Computed values

r²SCAN ΔSCF on r²SCAN+rVV10 geometries gives a Cl atom (bonded to Cl, and to Hf of the surface; accepting an H bond from O) of intact adsorbed Cl2 on hydroxylated m-HfO2(001) slab with 7.6 bridge-bonded OH per nm² of surface (θ = 0.95 nm⁻²) (remark: not checked against measurements) a Cl 2p3/2 initial-state shift vs Cl bound to Cl in gaseous Cl2 of 0.29 eV.